When ReO2 in Pbcn (wavelength: 1550, thickness: 10) is calculated with DFT (r2SCAN), the ΔR between polarizations at 1550 nm is 12 points.